Computed values

compound	symmetry	functional	VB1–VB2 splitting [eV]
Dy3GaO6	Cmc21	r²SCAN	0.10
CaCd2F6	P42/mnm	r²SCAN	0.00
Y2O2IBr	P4mm	r²SCAN+rVV10	0.68
Na2Ca3Cl8	C2/m	r²SCAN+rVV10	0.01
calcium erbium sulfide	Pnma	r²SCAN	0.11
K4Ca(CN2)3	Im-3m	r²SCAN	0.00
TlLaW2O8	C2/m	r²SCAN	0.68
Sr2CaMgSe4	P2/m	r²SCAN+rVV10	0.01